First-principles data

* Ca$_2$CdPSb in Cmc2$_1$: hybrid DFT (HSE06) 50th-percentile optical transition energy 3.846 eV
* K3Na3Cd3Sn2PbS12 in C2: TPSSh 50th-percentile optical transition energy 6.577 eV
* rock salt BrK in Fm-3m: mTASK 50th-percentile optical transition energy 13.62 eV
* tetragonal S$_2$Si in I-42d: DFT (r2SCAN) 50th-percentile optical transition energy 6.887 eV
* AgAsNa$_2$S$_4$ in Pmn2$_1$: mTASK 50th-percentile optical transition energy 7.850 eV
* O$_2$Te in Pmc2$_1$: mTASK 50th-percentile optical transition energy 8.046 eV
* Mg$_4$OSe$_3$ in Pm-3m: DFT-PBEsol 50th-percentile optical transition energy 5.922 eV
* FH$_3$Mg$_8$N$_4$ in R-3m: DFT (r2SCAN) 50th-percentile optical transition energy 6.647 eV
* SSiTe in P2$_1$/c: HSE06+D3(BJ) 50th-percentile optical transition energy 6.221 eV
* Hg$_3$O$_{14}$V$_4$Zn in C2: DFT-PBEsol 50th-percentile optical transition energy 5.194 eV
* Cs2NiBrCl5 in I4mm, I substituting for Cl (site 1 of 2), 20% I: EV93 50th-percentile optical transition energy 2.752 eV
* GeHfO$_8$Sn$_2$ in Immm, neutral germanium-on-tin antisite, 24-atom cell: DFT (r2SCAN) 50th-percentile optical transition energy 9.358 eV